| Formula | System | Theory | Remark | C_Q(¹⁷O) [MHz] | η (EFG) |
|---|---|---|---|---|---|
| amorphous InGaZnO4 (cooled at 270 K/ps) | O atom (neighbours Zn at 1.91 Å (which has 4 O), In at 2.11 Å (5 O), In at 2.15 Å (3 O); 3.48 Å from the defect) at an O vacancy holding one H (charge -1; as H on metal; the missing O was bonded to 2 In and 1 Ga; nearest metals Zn at 1.7 Å, In at 2.0 Å, In at 2.5 Å, Zn at 3.0 Å and Ga at 3.5 Å) | HSE06 on r²SCAN geometries | such values missed their lab check; a learned potential made the glass; it may ionize in a larger cell; metals trap two of the electrons, and in HSE06 such forms are almost never as stable as charge +1 | 5.39 | 0.44 |